Calculated properties

With DFT (PBEsol), we obtain for Zr3Ge3N8 (space group Imm2, no. 44) (uniaxial strain ε = -1% along [001]) a CBM effective mass of 0.25 m₀.